AlGa5As6 (P3m1), -1.6% uniaxial deformation along [1-100] | PBE | computed band gap 0.3 eV
FeVC (P3m1), -0.8% uniaxial deformation along [0001] | revPBE | computed band gap 0.0 eV
zinc-blende ZnTe, under biaxial strain of +3% in the (001) plane, other dimensions fixed | LDA (VWN) | computed band gap 0.8 eV [expt.: unstrained ZnTe (cubic, F-43m): band gap = 2.25 eV (300 K)]
Ni2PtPd (R-3m) | PBEsol | computed band gap 0.0 eV